Computed values

Si (silicon), Zn_Si-Zn_Si, charge 0, spin 1, about D3d symmetry, nucleus: Si with 3 Si at 2.34 to 2.36 Å and 1 Zn at 2.38 Å, with the most spin, mean of 6 alike | HSE (remark: the ground state is unsure; probably depends on the cell's size; the isotropic part lacks core polarization) | eigenvalue of A(²⁹Si) closest to zero -7.86 MHz | ²⁹Si hyperfine parameter A_2 (principal values ordered by magnitude) -8.78 MHz | largest-magnitude principal value of the ²⁹Si hyperfine tensor -32.4 MHz
4H-silicon carbide (space group P6_3mc, No. 186), V_Si-P_Si, 4H polytype, charge -1, spin 1, on the hexagonal site of Si and the quasi-cubic site of Si, about Cs symmetry, nucleus: Si with 4 C at 1.83 to 1.90 Å, 1.83 Å from the atom with the most spin, mean of 2 alike | HSE (remark: the isotropic part lacks core polarization) | eigenvalue of A(²⁹Si) closest to zero 14.4 MHz | ²⁹Si hyperfine parameter A_2 (principal values ordered by magnitude) 14.8 MHz | largest-magnitude principal value of the ²⁹Si hyperfine tensor 15.4 MHz
β-Si3N4 (space group P63/m), Cr on Si's site, charge -1, spin 3/2, about Cs symmetry, nucleus: Si with 4 N at 1.68 to 1.76 Å, 3.0 Å from the atom with the most spin, mean of 2 alike | HSE (remark: the isotropic part lacks core polarization) | eigenvalue of A(²⁹Si) closest to zero -2.20 MHz | ²⁹Si hyperfine parameter A_2 (principal values ordered by magnitude) -2.59 MHz | largest-magnitude principal value of the ²⁹Si hyperfine tensor -4.64 MHz